DFT results

Zr2SiN3 (P-3m1) by MACE-MPA-0 (machine-learned potential) => formation energy per atom -1.07 eV/atom
Hf2GeSiO8 (I-4, no. 82) by DFT-PBEsol => formation energy per atom -2.99 eV/atom
As2S2Te (I41md) by r²SCAN+D3(BJ) => formation energy per atom -0.01 eV/atom
Au2Co7Sn3 (P3m1, no. 156) by WC (remark: doubtful: it includes the strain energy of another functional's geometry) => formation energy per atom 0.18 eV/atom
ScPdZn (Cmcm, no. 63) by DFT-PBE (remark: doubtful: it includes the strain energy of another functional's geometry) => formation energy per atom -0.70 eV/atom
Sn4C3Ge (P3m1, no. 156) by DFT (LDA) (remark: doubtful: it includes the strain energy of another functional's geometry) => formation energy per atom 0.90 eV/atom
Ti2SiGe (P2/m) by PET-OMAD-S (machine-learned potential) => formation energy per atom -0.58 eV/atom
LaBiFe2O6 (P4/mmm, no. 123) by DFT-PBEsol => formation energy per atom -1.84 eV/atom
In4As3Sb (P3m1, no. 156) by optB88-vdW => formation energy per atom -0.19 eV/atom
Ge2BiSb3Se8 (C222, no. 21) by optB88-vdW => formation energy per atom -0.19 eV/atom
W3MoSe4Te4 (Pm, no. 6) by r²SCAN+rVV10 => formation energy per atom -0.34 eV/atom
CdSnO2 (P21/m) by MACE-MPA-0+D3(BJ) (machine-learned potential) => formation energy per atom -1.28 eV/atom
HfSi2O6 (C222, no. 21) by DFT-r2SCAN (remark: doubtful: it includes the strain energy of another functional's geometry) => formation energy per atom -3.21 eV/atom
zavaritskite (BiOF) (P4/nmm, no. 129) by DFT-PBEsol => formation energy per atom -1.88 eV/atom
LaBiSc2O6 (P-3m1, no. 164) by DFT-PBEsol => formation energy per atom -2.96 eV/atom
Ni3CuIn2 (P-6m2) by PET-OMat-S (machine-learned potential) => formation energy per atom 0.01 eV/atom
γ-P3N5 (Imm2) by AM05 (remark: doubtful: it includes the strain energy of another functional's geometry) => formation energy per atom -0.31 eV/atom; vs measured: P3N5 (phase not stated): formation enthalpy -71.4 kcal/mol (relative to white phosphorus)
LaYTi2O6 (P4/mmm, no. 123) by DFT-PBEsol => formation energy per atom -3.22 eV/atom
PdNiGeSi (Pmn21, no. 31) by DFT-PBE => formation energy per atom -0.41 eV/atom
ZrTaC2 (R3m) by DFT-PBE => formation energy per atom -0.24 eV/atom
Pb4SSeTe2 (P2/m, no. 10) by DFT-r2SCAN (remark: doubtful: it includes the strain energy of another functional's geometry) => formation energy per atom -0.58 eV/atom
PdCdSb3 (I4mm, no. 107) by PET-OMat-S (machine-learned potential) (remark: doubtful: it includes the strain energy of another functional's geometry) => formation energy per atom 0.02 eV/atom
GaBAsSb (R3m) by PET-OMat-S (machine-learned potential) (remark: doubtful: it includes the strain energy of another functional's geometry) => formation energy per atom 0.22 eV/atom
TiSnO4 (P63mc, no. 186) by DFT-PBE (remark: doubtful: it includes the strain energy of another functional's geometry) => formation energy per atom -2.14 eV/atom